{"formula": "NbScSi4", "sg": "F222, orthorhombic", "xc": "DFT (PBEsol)", "volume [Å³/atom]": 15.1}